crystal & system & functional & remark & result \\
\hline
bare ruthenium(0001) & reaction Hf(MeCp)2Me2 → HfC7H10* + C6H7* + CH3* (in which further bonds part too; Hf(MeCp)2Me2 = dimethylbis(methylcyclopentadienyl)hafnium), simulation cell cross-section 1.57 nm² & optB88-vdW//r2SCAN+rVV10 & r2SCAN+rVV10 missed its lab check on barriers; a higher saddle may lie on the way; a lower path may exist; other bonds change too; the adsorbed molecule has a nearly broken bond; the saddle may be that of another motion & ΔE‡ (from the adsorbed state) 0.07 eV \\
aminated m-HfO$_{2}$(001) with 3.8 bridging NH$_{2}$/nm² and 3.8 bridging OH/nm² & reaction N-H* + MoO2Cl2 → N-MoO2Cl* + HCl, simulation cell cross-section 1.06 nm² & optB88-vdW//r2SCAN+rVV10 & r2SCAN+rVV10 missed its lab check on barriers; a higher saddle may lie on the way; the slab has a lower form & ΔE‡ (from the adsorbed state) 1.11 eV; TS energy relative to separated reactants -0.57 eV \\
a-Si$_{3}$N$_{4}$ with 4.3 NH$_{2}$/nm² and 4.3 NH/nm² & reaction C11H19O2* + H2O → Hthd + OH* at a full inhibitor layer of 2,2,6,6-tetramethyl-3,5-heptanedione (enol) (bound by Hthd + NH2* → C11H19O2* + NH3; 1.7 per nm²), simulation cell cross-section 1.16 nm² & rev-vdW-DF2//r2SCAN+rVV10 & r2SCAN+rVV10 missed its lab check on layers' densities and losses; crowded by its periodic images; its edge-sharing tetrahedra may be unusually reactive; one patch of a glass that a learned potential made; the slab has a lower form & ΔE‡ (from the adsorbed state) 0.84 eV \\
clean TiN (100) facet & reaction MoO2(acac)2 → C10H13MoO6* + H* (by C-H scission, on the surface's metal atoms; MoO2(acac)2 = bis(acetylacetonato)dioxomolybdenum) at a full inhibitor layer of aniline (bound by aniline → C6H6N* + ½ H2; 4.5 per nm²), less one molecule per cell,, simulation cell cross-section 1.78 nm² & optB88-vdW//r2SCAN+rVV10 & not checked against measurements; from a constrained structure, not a true saddle; its electronic state is in doubt; other bonds change too & ΔE‡ (from the adsorbed state) 1.12 eV \\
Cl-terminated α-cristobalite SiO$_{2}$(101) (4.9 Cl/nm²) & reaction Cl* + Hf(MeCp)2Me(OMe) → Me* + Hf(MeCp)2Cl(OMe) (Hf(MeCp)2Me(OMe) = methoxo(methyl)bis(methylcyclopentadienyl)hafnium), simulation cell cross-section 1.63 nm² & optB88-vdW//r2SCAN+rVV10 & r2SCAN+rVV10 missed its lab check on barriers; a higher saddle may lie on the way & ΔE‡ (from the adsorbed state) 1.09 eV; TS energy relative to separated reactants 0.22 eV \\
Si$_{0.5}$Ge$_{0.5}$(100)-(2×1) with the dangling bond of each dimer atom saturated by one H & reaction Si3H8 → SiH(SiH3)2* + H* (opening one of the surface's Si-Ge bonds), simulation cell cross-section 1.22 nm² & r2SCAN+rVV10 & this method missed its lab check on barriers; one random arrangement of the alloy & ΔE‡ (from the adsorbed state) 2.06 eV; TS energy relative to separated reactants 1.61 eV \\
Si(100)-(2×1), with one OH and one H on each dimer, and every OH on the same side of the row & reaction O-[C3H9Si]* + MoCl5 → O-MoCl4* + [C3H9Si]Cl at a full inhibitor layer of (dimethylamino)trimethylsilane (bound by SiMe3(NMe2) + H* → SiC3H9* + C2H7N; 3.4 per nm²), less one molecule per cell,, 1.18 nm² cell & rev-vdW-DF2//r2SCAN+rVV10 & not checked against measurements; an electron may have moved between the precursor and the surface; an unconfirmed saddle; its electronic state is in doubt & ΔE‡ (from the adsorbed state) 2.05 eV \\